We ran PET-OMat-S+D3(BJ) (machine-learned potential) on In2B2Al3Sb7 (space group R3m) and found that its C44 is 22.20 GPa, its Hill-averaged Poisson ratio is 0.305, its empirical-model Hv is 3.648 GPa, its longitudinal sound speed in the polycrystalline material is 4.095 km s⁻¹, its S-wave velocity of the polycrystalline material is 2.170 km s⁻¹ and its Debye temperature ΘD from the average sound velocity is 239.6 K.
When In3B2Sb5 (space group I-4m2) is calculated with PET-OMat-S (machine-learned potential), the C44 is 28.18 GPa, the Hill-averaged Poisson ratio is 0.306, the empirical-model Hv is 3.516 GPa, the longitudinal sound speed in the polycrystalline material is 3.815 km s⁻¹, the S-wave velocity of the polycrystalline material is 2.016 km s⁻¹ and the Debye temperature ΘD from the average sound velocity is 220.3 K.
We ran MACE-MPA-0 (machine-learned potential) on Ag2LiSbTe4 (space group I-42m, no. 121) and found that its C44 is 10.15 GPa, its Hill-averaged Poisson ratio is 0.374, its longitudinal sound speed in the polycrystalline material is 2.621 km s⁻¹, its S-wave velocity of the polycrystalline material is 1.177 km s⁻¹ and its Debye temperature ΘD from the average sound velocity is 122.0 K.
We ran PBEsol on NbMnAs (space group P-62m, no. 189) (remark: not the ground state; doubtful: the cell's symmetry or starting geometry may have kept it from a lower structure) and found that its C44 is 127.1 GPa.
We ran SevenNet-0 (machine-learned potential) on Zr2RuSi3 (space group P63/mmc, no. 194) and found that its C44 is 39.19 GPa, its Hill-averaged Poisson ratio is 0.373, its longitudinal sound speed in the polycrystalline material is 5.937 km s⁻¹, its S-wave velocity of the polycrystalline material is 2.669 km s⁻¹ and its Debye temperature ΘD from the average sound velocity is 360.4 K.
When Ir5Pd (space group P4/mmm) is calculated with MACE-MPA-0 (machine-learned potential), the C44 is 185.1 GPa, the Hill-averaged Poisson ratio is 0.286, the longitudinal sound speed in the polycrystalline material is 5.311 km s⁻¹, the S-wave velocity of the polycrystalline material is 2.909 km s⁻¹ and the Debye temperature ΘD from the average sound velocity is 395.8 K.
When CdZnPbSe4 (space group I-4, no. 82) is calculated with PET-OMat-S (machine-learned potential), the C44 is 20.03 GPa, the Hill-averaged Poisson ratio is 0.258, the longitudinal sound speed in the polycrystalline material is 2.770 km s⁻¹, the S-wave velocity of the polycrystalline material is 1.583 km s⁻¹ and the Debye temperature ΘD from the average sound velocity is 169.7 K.
We ran PET-OMAD-S (machine-learned potential) on Ga4P3Bi (space group I-42m) and found that its C44 is 49.36 GPa, its Hill-averaged Poisson ratio is 0.265, its longitudinal sound speed in the polycrystalline material is 4.654 km s⁻¹, its S-wave velocity of the polycrystalline material is 2.633 km s⁻¹ and its Debye temperature ΘD from the average sound velocity is 309.3 K.
We ran PET-OMat-S (machine-learned potential) on Ru2MoNiAl4 (space group P4mm, no. 99) and found that its C44 is 111.5 GPa, its Hill-averaged Poisson ratio is 0.301, its longitudinal sound speed in the polycrystalline material is 6.330 km s⁻¹, its S-wave velocity of the polycrystalline material is 3.377 km s⁻¹ and its Debye temperature ΘD from the average sound velocity is 470.0 K.
We ran PET-OMAD-S (machine-learned potential) on Ba5Ga5Cd (space group P-6m2, no. 187) and found that its C44 is 13.48 GPa, its Hill-averaged Poisson ratio is 0.241, its longitudinal sound speed in the polycrystalline material is 2.885 km s⁻¹, its S-wave velocity of the polycrystalline material is 1.686 km s⁻¹ and its Debye temperature ΘD from the average sound velocity is 178.9 K.
We ran MACE-MPA-0 (machine-learned potential) on YMn2Co2 (space group I4/mmm, no. 139) (remark: not the ground state) and found that its C44 is 53.73 GPa, its Hill-averaged Poisson ratio is 0.274, its longitudinal sound speed in the polycrystalline material is 4.481 km s⁻¹, its S-wave velocity of the polycrystalline material is 2.498 km s⁻¹ and its Debye temperature ΘD from the average sound velocity is 331.8 K.
When AuCu2Al (space group P4/mmm, no. 123) (on the lattice of PdCu2Al) is calculated with EAM (force field) (remark: doubtful: it relaxed to a cell whose proportions differ from the given one's by over 8%), the C44 is 56.45 GPa and the Hill-averaged Poisson ratio is 0.361.
When ZrTa2Fe3 (space group P4/mmm) is calculated with PET-OMat-S (machine-learned potential), the C44 is 51.40 GPa, the Hill-averaged Poisson ratio is 0.353, the longitudinal sound speed in the polycrystalline material is 4.802 km s⁻¹, the S-wave velocity of the polycrystalline material is 2.291 km s⁻¹ and the Debye temperature ΘD from the average sound velocity is 311.7 K.
When B2 NiHf (space group Pm-3m) is calculated with PBEsol, the C44 is 47.74 GPa, the Hill-averaged Poisson ratio is 0.383, the longitudinal sound speed in the polycrystalline material is 4.189 km s⁻¹, the S-wave velocity of the polycrystalline material is 1.825 km s⁻¹ and the Debye temperature ΘD from the average sound velocity is 245.9 K.
When ZnZrPd2 (space group P63/mmc, no. 194) is calculated with PET-OMAD-S (machine-learned potential), the C44 is 31.33 GPa, the Hill-averaged Poisson ratio is 0.367, the longitudinal sound speed in the polycrystalline material is 4.642 km s⁻¹, the S-wave velocity of the polycrystalline material is 2.130 km s⁻¹ and the Debye temperature ΘD from the average sound velocity is 280.1 K.
We ran MEAM (force field) on Fe3Pd5 (space group P4/mmm, no. 123) and found that its C44 is 51.44 GPa, its Hill-averaged Poisson ratio is 0.388, its longitudinal sound speed in the polycrystalline material is 4.575 km s⁻¹, its S-wave velocity of the polycrystalline material is 1.960 km s⁻¹ and its Debye temperature ΘD from the average sound velocity is 274.0 K.
We ran SevenNet-l3i5 (machine-learned potential) on BaAl2Ti2O8 (space group P-3) and found that its C44 is 22.45 GPa, its Hill-averaged Poisson ratio is 0.322, its longitudinal sound speed in the polycrystalline material is 5.719 km s⁻¹, its S-wave velocity of the polycrystalline material is 2.933 km s⁻¹ and its Debye temperature ΘD from the average sound velocity is 381.0 K.
When MgCoNi2B (space group P4/mmm, no. 123) is calculated with PET-OMat-S (machine-learned potential), the C44 is 68.99 GPa, the Hill-averaged Poisson ratio is 0.281, the longitudinal sound speed in the polycrystalline material is 6.626 km s⁻¹, the S-wave velocity of the polycrystalline material is 3.658 km s⁻¹ and the Debye temperature ΘD from the average sound velocity is 540.6 K.
We ran PET-OMat-S (machine-learned potential) on TiNbNi2Cu2 (space group P-3m1, no. 164) and found that its C44 is 36.68 GPa, its Hill-averaged Poisson ratio is 0.341, its longitudinal sound speed in the polycrystalline material is 5.447 km s⁻¹, its S-wave velocity of the polycrystalline material is 2.677 km s⁻¹ and its Debye temperature ΘD from the average sound velocity is 379.3 K.
When RbSnBi (space group P63mc, no. 186) is calculated with PBEsol, the C44 is 12.84 GPa, the Hill-averaged Poisson ratio is 0.267, the longitudinal sound speed in the polycrystalline material is 2.527 km s⁻¹, the S-wave velocity of the polycrystalline material is 1.424 km s⁻¹ and the Debye temperature ΘD from the average sound velocity is 138.1 K.
When ordered NiGe0.25Si0.75 (space group P4mm, no. 99) is calculated with GFN1-xTB (tight binding), the C44 is 15.77 GPa, the Hill-averaged Poisson ratio is 0.397, the longitudinal sound speed in the polycrystalline material is 4.334 km s⁻¹, the S-wave velocity of the polycrystalline material is 1.790 km s⁻¹ and the Debye temperature ΘD from the average sound velocity is 254.2 K.
When Ru5Ni2Ge4 (space group P3m1, no. 156) is calculated with MACE-MPA-0 (machine-learned potential), the C44 is 34.42 GPa, the Hill-averaged Poisson ratio is 0.415, the longitudinal sound speed in the polycrystalline material is 5.238 km s⁻¹, the S-wave velocity of the polycrystalline material is 1.998 km s⁻¹ and the Debye temperature ΘD from the average sound velocity is 279.1 K.
We ran HSE06+D3(BJ) on ordered Zr0.25Ti0.75Te2 (space group R-3m, no. 166) and found that its C44 is 12.63 GPa and its Hill-averaged Poisson ratio is 0.258.
When TaRh (space group P4/mmm, no. 123) is calculated with PET-OMat-S (machine-learned potential), the C44 is 99.81 GPa, the Hill-averaged Poisson ratio is 0.365, the longitudinal sound speed in the polycrystalline material is 4.620 km s⁻¹, the S-wave velocity of the polycrystalline material is 2.131 km s⁻¹ and the Debye temperature ΘD from the average sound velocity is 284.0 K.